| formula | symmetry | case | method | result | expt. |
|---|---|---|---|---|---|
| gallium nitride | - | -1.5% biaxial strain parallel to (0001) | PBEsol | unit cell dimension a 3.135 angstrom; c-axis length 5.225 angstrom; D_calc 6.252 g/cc; average nearest-neighbor distance ⟨dNN⟩ 1.929 angstrom; shortest N–X distance (X in the first shell) 1.929 angstrom; maximum distance from N to its first-shell neighbors 1.947 angstrom | unstrained GaN (hexagonal, P63mc): a = 3.19, c = 5.18 Å; unstrained GaN (wurtzite, P63mc): density = 6.15 g/cm³ (300 K) |
| magnesium oxide | - | - | PBEsol | unit cell dimension a 4.211 angstrom; D_calc 3.585 g/cc; average nearest-neighbor distance ⟨dNN⟩ 2.105 angstrom; shortest Mg–X distance (X in the first shell) 2.105 angstrom; maximum distance from Mg to its first-shell neighbors 2.105 angstrom | a = 4.216 Å (rock salt, powder, 298 K, X-ray diffraction), density = 3.58 g/cm³ (periclase, 298 K) |
| Mg2Pb | Fm-3m | - | PBEsol | unit cell dimension a 6.828 angstrom; D_calc 5.337 g/cc; average nearest-neighbor distance ⟨dNN⟩ 2.957 angstrom; mean Pb–neighbor distance (8 nearest neighbors) 2.957 angstrom | a = 6.836 Å (300 K), density = 5.1 g/cm³ (antifluorite) |
| InGaAl2P4 | I-42m | - | PBEsol | unit cell dimension a 5.571 angstrom; c-axis length 11.06 angstrom; D_calc 3.505 g/cc; average nearest-neighbor distance ⟨dNN⟩ 2.382 angstrom | - |